gaseous Mo(cod), name: (1,5-cyclooctadiene)molybdenum | binary-encounter-Bethe (BEB) theory on G0W0 levels//ωB97X-D3(BJ) (remark: not checked against measurements) | ionization rate constant K_iz for Maxwellian electrons at T_e = 2 eV 2.9e-15 m³/s | ionization rate constant K_iz for Maxwellian electrons at T_e = 3 eV 1.5e-14 m³/s | ionization rate constant K_iz for Maxwellian electrons at T_e = 5 eV 6.8e-14 m³/s | ionization rate constant K_iz for Maxwellian electrons at T_e = 10 eV 2.7e-13 m³/s
the reaction Ti(CH3)Cl* → TiCl* + CH3* on Si/Ti-terminated C54-TiSi2(131) (axes a < b < c) | harmonic transition-state theory on RPBE//rev-vdW-DF2 (remark: the surface itself rearranges) | log₁₀ of the forward rate constant k_f (s⁻¹) at 200 °C -0.8 | log₁₀ of the forward rate constant k_f (s⁻¹) at 300 °C 1.7 | log₁₀ of the forward rate constant k_f (s⁻¹) at 400 °C 3.5 | log10 of the reverse reaction rate per site in s⁻¹ at unit coverages and 300 °C 9.4
bare monoclinic HfO2(-111), Si atom (bonded to 2 H and N, and to O of the surface) of intact adsorbed trisilylamine, coverage 0.76 per nm² | r2SCAN+rVV10 (remark: at best metastable, as a reacted form is lower) | smallest bond length d(Si–H) 1.49 angstrom | longest Si–H bond 1.51 angstrom | bonded Si–N distance 1.88 angstrom | length of the Si-O bond to the substrate 1.67 angstrom | height along the surface normal, measured from the adsorbate-free slab's topmost heavy atom 1.3 angstrom
wurtzite-structure GaN containing 25 at.% magnesium and 25 at.% tin relative to total cations, stress-free, one quasi-random Ga24Mg12Sn12N48 cell, uniform polarization reversal through the layered hexagonal structure | DFT (PBEsol) (remark: not checked against measurements) | energy barrier for polarization reversal 268.9 meV per formula unit | energy difference between the reversed and initial states at fixed dopant positions 5.6 meV per formula unit | spontaneous polarization P_s (half the switched charge along c) 121.1 μC cm⁻²